Calculated properties

[DFT (PBEsol)] antiperovskite Mn3PtN (No. 221) (remark: not the ground state): density of states within about 0.2 eV of the Fermi level = 1.252 states/eV per atom, spin polarisation near the Fermi level = 27.23 %, largest spin moment on one atom = 2.151 μB
[DFT (PBEsol)] CaNiGa2 (No. 63): density of states within about 0.2 eV of the Fermi level = 0.455 states/eV per atom